{"formula": "Ir", "sg": "Fm-3m", "case": "pure shear stress on the (110) plane in the [1-10] direction", "xc": "r2SCAN", "remark": "past the first instability in r2SCAN", "shear-induced dilatation at 14% shear strain [%]": 0.9, "shear-induced dilatation at 17.5% shear strain [%]": 1.4, "shear-induced dilatation at 21% shear strain [%]": 2.0, "shear-induced dilatation at 24.5% shear strain [%]": 2.6, "shear-induced dilatation at 28% shear strain [%]": 3.3, "shear-induced dilatation at 29.8% shear strain [%]": 3.7}
{"formula": "(0001) surface of β-Si3N4 terminated by OH (6.0 nm⁻²) and NH (6.0 nm⁻²)", "case": "etch step (*N)2(*NH)Si(OH) + HCl(g) → (*N)2(*NH)SiCl + H2O(g) (HCl replacing OH), 1.50 nm² surface cell", "xc": "r²SCAN+rVV10", "remark": "the surface is metastable, as it has a lower form", "vibrational zero-point correction to ΔE‡ with respect to the pre-reaction adsorption complex [eV]": 0.07, "ΔZPE (separated reactants → TS) [eV]": 0.12, "ZPE(adsorbed reactant state) − ZPE(separated reactants) [eV]": 0.05, "ZPE correction to the reaction energy (separated reactants → separated products) [eV]": 0.03}
{"formula": "pair of neutral Cr and La atoms in vacuum", "case": "lowest unrestricted SCF solution located", "xc": "scalar-relativistic ωB97M-V", "remark": "unlike r2SCAN's", "twice the total spin projection (2S_z) at 0.4 Å": 3, "twice the total spin projection (2S_z) at 1.6 Å": 3}
{"formula": "CH2CC adsorbed on Si-terminated CoSi2(111)", "xc": "rev-vdW-DF2", "d_min(C–Si), adsorbate C to surface Si [Å]": 1.80, "d_min(C–Co), adsorbate C to surface Co [Å]": 2.12, "longest C-C bond length in the adsorbate [Å]": 1.43, "intra-adsorbate C–H bond length [Å]": 1.10}
{"formula": "OH-terminated amorphous SiO2 (4.1 OH nm⁻²)", "case": "N atom (in C2H8NOSi; bonded to 2 C and Si) of the adsorbed product of the step O-SiH(NMe2)2* + H2O → O-SiH(NMe2)(OH)* + HNMe2 (earlier: SiH(NMe2)3 binds at O-H and loses NMe2 as HNMe2), surface concentration Γ = 0.69 nm⁻²", "xc": "HSE06 ΔSCF on r²SCAN+rVV10 geometries", "remark": "not checked against measurements; one small patch, and a learned potential made the glass; the surface is metastable, as it has a lower form; the product may have lower forms", "N 1s core-level shift relative to N bonded to 2 C and Si in gas-phase SiH(NMe2)3 [eV]": 0.42}
{"formula": "Ge in place of one Co atom 4.1 Å below the Al/Co-terminated CoAl(110) surface", "xc": "RPBE on rescaled rev-vdW-DF2 geometries", "remark": "the same calculation in rev-vdW-DF2 missed its lab check on pure metals", "Ge_Co defect formation energy (μ_Ge from solid Ge, μ_Co from ferromagnetic bulk Co) [eV]": 2.61}
{"formula": "adsorbate reaction HI* + Br* ⟶ HBr* + I* on the (110) surface of tungsten", "xc": "non-spin-polarized r²SCAN+rVV10//rev-vdW-DF2", "remark": "the same calculation in rev-vdW-DF2 missed its lab check; these minima needn't be the lowest", "Ea,fwd (from the adjacent pre-TS minimum) [eV]": 0.219, "reverse activation barrier from the local minimum immediately after the transition state [eV]": 0.091}
{"formula": "pair of neutral Na and I atoms in vacuum", "case": "lowest electronic state found, relative to the separated-atom limit", "xc": "scalar-relativistic Hartree-Fock", "remark": "not checked against measurements", "energy relative to the separated atoms at R = 0.5 Å [eV]": 1129.6, "energy relative to the separated atoms at R = 0.6 Å [eV]": 662.5, "energy relative to the separated atoms at R = 0.7 Å [eV]": 415.8, "energy relative to the separated atoms at R = 0.8 Å [eV]": 260.7, "energy relative to the separated atoms at R = 0.9 Å [eV]": 162.3, "energy relative to the separated atoms at R = 1 Å [eV]": 103.0}